Within r²SCAN, Zr2MoAl (space group P4/mmm) is found to have an absorption of a small sphere in water (400 to 700 nm) of 8.8 μm²/μm³ and an absorption of a small sphere in water (700 to 1350 nm) of 4.7 μm²/μm³.
ScTiIr (space group Pnma) was studied in r²SCAN, where its states at Fermi level with spin-orbit coupling equals 0.86 per eV per atom and its cohesive energy with spin-orbit coupling equals 5.87 eV/atom.
Within r2SCAN+U, NiIr2O6 (space group P42/mnm) is found to have a states at the Fermi level of 0.29 per eV per atom.
Within r²SCAN, Zr3Ga5 (space group Cmcm) is found to have a mean Bader basin volume (Zr) of 15.6 Å³ and a mean Bader basin volume (Ga) of 19.0 Å³.
Within r²SCAN, ScHfZr4 (space group Immm) (remark: metallic, and in good metals electrons carry most of the heat) is found to have a bulk over shear modulus of 1.55, a longitudinal sound speed of 4.96 km/s, a transverse sound speed of 2.92 km/s, a mean sound speed of 3.24 km/s, a Debye temperature of 340 K and a minimum lattice thermal conductivity of 0.75 W/(m K).
Within r²SCAN, TaGe2 (space group I4/mmm) is found to have an elastic constant (C11) of 267 GPa, an elastic constant (C12) of 124 GPa, an elastic constant (C13) of 81.3 GPa, an elastic constant (C33) of 357 GPa, an elastic constant (C44) of 165 GPa and an elastic constant (C66) of 178 GPa.
Within r²SCAN, Y4In3Ga (space group P4/mmm) is found to have a formation energy of -0.61 eV/atom.
TmCo4B (space group P6/mmm) was studied in r²SCAN, where its field gradient Vzz (B) equals -0.54 ×10²¹ V/m², its field gradient's asymmetry (B) equals 0.40, its quadrupole coupling size (B) equals 0.532 MHz and its highest NQR line (B) equals 0.273 MHz.